H-capped Si(111) with H bonded 1:1 to the top-layer Si atoms, Mo atom (in ClMoO2; bonded to 2 O and Cl, and to Si of the surface) of the adsorbed product of the step Si-H* + MoO2Cl2 → Si-MoO2Cl* + HCl, 0.87 nm⁻² coverage by r2SCAN ΔSCF on r2SCAN+rVV10 geometries (remark: not checked against measurements; the product may have lower forms; less sure for a transition metal in a compound) → molybdenum 3d5/2 binding-energy shift due to initial-state effects, relative to Mo bonded to 2 O and 2 Cl in an isolated MoO₂Cl₂ molecule -1.26 eV